Calculated properties

Compound & System & Method & Remark & Result \\
\hline
gas-phase ligand exchange Sc(Me-amd)Cp2 + AlCl3 → Sc(Me-amd)CpCl + AlCpCl2 & Me-amd: N,N'-dimethylacetamidinate & ωB97X-D3(BJ) & - & Sc-C distance (reacting bond in the first reactant) 2.47 Å; Sc-C Mayer bond order (reacting bond in the first reactant) 1.74; Hirshfeld charge on the Sc in the first reactant 0.42 e; Al-Cl distance (reacting bond in the second reactant) 2.07 Å; Al-Cl Mayer bond order (reacting bond in the second reactant) 1.27; Hirshfeld charge on the Al in the second reactant 0.54 e \\
bare Cu(111) surface & C atom (bonded to 3 H and C; one of 2 alike) of intact adsorbed 3-hexyne, coverage 0.67 per nm² & r2SCAN ΔSCF on r2SCAN+rVV10 geometries & its lab check passed, but had no case like this & core-level C 1s binding energy (from the Fermi level, calibrated to one measured line) 284.52 eV \\
H-covered Si0.5Ge0.5(100) surface (2×1, 1 H on each dimer atom) & etch step H2O2(g) → H2O (near the surface, with no covalent bond to it) + O (on a further Ge and its neighbour Si), with the surface's Ge-Si parted (the first reaction of H2O2 near the Si-Si back bond of (*GeH)(*Si)2SiH), near the site: one Si that starts bonded to Si at 2.35, Ge at 2.38, Ge at 2.40 and Ge at 2.41 Å, 1.22 nm² cell & HSE06-D3(BJ)//r2SCAN+rVV10 & not checked against measurements; one random arrangement of the alloy & adsorption energy before reaction (negative if bound) -0.27 eV; reaction energy (from the separated reactants to the product) -1.80 eV \\
wurtzite GaN with Mg on 8.33% of the cation sites and Si on 8.33% of the cation sites & (0001) film at 0% biaxial strain, one quasi-random Ga40Mg4Si4N48 cell, uniform polarization reversal through the layered hexagonal structure & r2SCAN & not checked against measurements & switching barrier 538.9 meV per formula unit; energy of the reversed state relative to the start, with the dopants left in place 2.2 meV per formula unit; spontaneous polarization (half the charge switched along c) 134.3 μC/cm² \\